| Compound | Symmetry | Case | Method | Remark | Substitution energy [eV] |
|---|---|---|---|---|---|
| indium(I) selenide (In2Se) | No. 12 | point defect Tl_In (next to 4 In and 2 Se), 1-in-16 replacement | hybrid DFT (HSE06) | - | -0.08 |
| stannite Cu2ZnGeTe4 | - | point defect Mn_Ge, 1-in-4 replacement | DFT-PBEsol | doubtful: it includes the strain energy of another functional's geometry | 0.16 |
| tribarium silicate (Ba3SiO5) | No. 140 | point defect Cr_Si, 1-in-4 replacement | DFT-PBEsol | - | 3.63 |
| Ti2TaZn6 | P6/mmm | Mg substituting for Zn, 1 in 18 | BEEF-vdW | doubtful: it includes the strain energy of another functional's geometry | 0.72 |
| C15 NbCo2 | No. 227 | point defect Pb_Co, 1-in-16 replacement | hybrid DFT (HSE06) | - | 0.69 |
| K2AuP | No. 63 | point defect Bi_P, 1-in-8 replacement | PET-OMat-S (machine-learned potential) | - | 0.52 |
| 1T-silicon ditelluride | - | point defect Br_Te, 1-in-18 replacement | r2SCAN+rVV10 | doubtful: it includes the strain energy of another functional's geometry | -1.19 |
| ZrMoN2 | No. 148 | point defect Nb_Zr (site 2 of 2), 1-in-12 replacement | optB88-vdW | doubtful: it includes the strain energy of another functional's geometry | 0.85 |